First-principles data

Formula, System, Functional, Remark, "E_seg of Ba referenced to the middle of the film, negative = favorable [eV per Ba]"
isolated slab with 6 metal-atom layers built from bulk ferroelectric Pca21 HfO2 in the (100) orientation, "c as the polar axis, adsorbate-free 1×2 supercell of area 51 Å² containing 1 Ba_Hf and 1 V_O, dopants in the first cation layer from the surface", one-shot HSE06 on r²SCAN+rVV10 orbitals and geometries, the same calculation in r2SCAN+rVV10 missed its lab check; the doped film is only metastable, -3.000